Calculated properties

orthorhombic Y2MgCu2 (space group Immm, #71) by r2SCAN -> Fermi-level density of states 0.64 per eV per atom